Computed values

* Sb7O5F11 (C2): r2SCAN energy above hull 24 meV/atom, cohesive energy 3.91 eV/atom, density 5.16 g/cm³, formation energy with spin-orbit coupling -2.080 eV/atom
* Sr4Ca3Mg (P4/mmm): r2SCAN volume 47 Å³ per atom
* PbGaSbO6 (P-31c): r²SCAN + spin-orbit coupling valence spin splitting 0.00 meV, valence spin splitting coefficient α 0.00 eV Å, conduction spin splitting 0.00 meV, conduction spin splitting coefficient α 0.00 eV Å
* Rb2Cu(H2P2O7)2·2H2O (P-1): r²SCAN+U electrons per atom (filled shells, P 3p) 1.1, band centre from the valence band top (filled shells, P 3p) -5.74 eV, electrons per atom (filled shells, O 2p) 5.0, band centre from the valence band top (filled shells, O 2p) -3.32 eV
* Ti2Ir6B (Fm-3m): r2SCAN (remark: metallic, and in good metals electrons carry most of the heat) bulk over shear modulus 1.84, longitudinal sound speed 5.60 km/s, transverse sound speed 3.14 km/s, mean sound speed 3.50 km/s, Debye temperature 435 K, minimum lattice thermal conductivity 1.2 W/(m K)
* Pd3Pt2Ga2 (C2/m): r2SCAN formation energy -0.5 eV per atom
* YHfPt4Si2 (Amm2): r2SCAN states at the Fermi level 0.28 per eV per atom
* PdIrF6 (P-31c): r2SCAN distance to the next valence band of its spin 0.00 eV